tetragonal Y6Ga2CN (P4/mmm, No. 123), 1/1 superlattice by PET-MAD-S 1.6 (machine-learned potential) => volume 22.1 Å³ per atom
trigonal Zr3Ti3CN2 (P31m, No. 157), 1/1 superlattice by MACE-MPA-0 (machine-learned potential) => formation energy -1.03 eV per atom